First-principles data

Q: What does MVS give for Mn$_4$Ru$_3$Al [Immm, #71]?
A: The density of states within about 0.2 eV of the Fermi level is 1.148 states/eV per atom, the spin polarisation near the Fermi level is 37.95 % and the largest spin moment on one atom is 3.387 μB.